With r²SCAN+rVV10, we obtain for pyrite-type MgSe2 (space group Pa-3) a shear modulus of 35 GPa and a Young's modulus of 87 GPa. Calculations on Sc2NiSi2 (space group C2/m) with r²SCAN+rVV10 yield a shear modulus of 78 GPa and a Young's modulus of 194 GPa. With r2SCAN, we obtain for Zr16BiAs15 (space group Im-3m) a shear modulus of 66 GPa and a Young's modulus of 167 GPa. Calculations on Tm3AsS2 (space group Immm) with r2SCAN yield a shear modulus of 61 GPa and a Young's modulus of 152 GPa. With r2SCAN, we obtain for Sc5MgIn3 (space group P63/mcm) a shear modulus of 46 GPa and a Young's modulus of 113 GPa. With r2SCAN, we obtain for Eu3NbO6 (space group P21/c) a shear modulus of 60 GPa and a Young's modulus of 158 GPa. With r²SCAN+rVV10, we obtain for Y10S19 (space group P42/n) a shear modulus of 52 GPa and a Young's modulus of 132 GPa. With r2SCAN, we obtain for CaHfIr (space group P4/nmm) a shear modulus of 18 GPa and a Young's modulus of 49 GPa.